Computed values

Within DFT (LDA), HfTi3O8 [P2/m] is found to have a calculated direct band gap of 1.994 eV.
Within PBE+D3(BJ), hexagonal Ga1 Se1 Te1 Tl1 [P6̄m2, hexagonal] (under uniaxial strain of -0.75% in the [11̄00] direction) is found to have an a-axis length of 4.076 Å, a lattice parameter c of 16.48 Å, a density ρ of 6.702 g/cc, an average distance from each atom to its closest neighbor of 2.685 Å, a d_min(Se–first shell) of 2.565 Å and a largest Se–ligand distance in the first coordination shell of 2.575 Å.
Within LDA+SOC, monoclinic Hf1 S2 Se2 Sn1 [Pm, monoclinic] (biaxially strained by +2.4% in the (100) plane) is found to have a calculated E_gap of 0.00 eV.
Within DFT-PBEsol, HfVN2 [P4/mmm] is found to have a θD from elastic constants of 608.9 K.